Calculated properties

At the r2SCAN with independent particles and HSE06's gap level, perovskite calcium titanate (space group Pnma) shows an Abbe no. of 19.4, a variation of the optical absorption onset with polarisation of 0.02 eV, an independent-particle electronic dielectric constant of 4.96, a theoretical maximum solar cell efficiency for a film 500 nm thick of 0.0 % and an optical absorption coefficient α at 589 nm of 0.00 per μm. In the lab, it shows an electronic permittivity of 6 (from n squared).